DFT results

- tetragonal NiBa$_{2}$N$_{2}$ (space group I4/mmm, no. 139): SevenNet-0 (machine-learned potential) formation enthalpy -0.49 eV atom⁻¹
- orthorhombic CaSr$_{3}$Ba$_{2}$ (space group Amm2, no. 38): PET-OMAD-S (machine-learned potential) formation enthalpy 0.02 eV atom⁻¹
- cubic W$_{2}$VNb (space group F$\bar{4}$3m, no. 216): MACE-MPA-0 (machine-learned potential) formation enthalpy -0.07 eV atom⁻¹
- triclinic Sb$_{2}$SnSe$_{5}$ (space group P1, no. 1): r²SCAN+D3(BJ) formation enthalpy -0.24 eV atom⁻¹